First-principles data

[DFT (r2SCAN)] SrSc2S4 in I422, in the SrAl2S4 lattice: mean nearest-neighbour distance = 2.509 Å, avg. NN distance at the Sc site (4 neighbors) = 2.407 Å